Simulation summary

Cd3InGa2Sb3S3 in Cm by r²SCAN+D3(BJ) (remark: doubtful: it includes the strain energy of another functional's geometry) → mixing enthalpy with respect to R3m CdGaSbS and R3m CdInSbS -0.892 meV atom⁻¹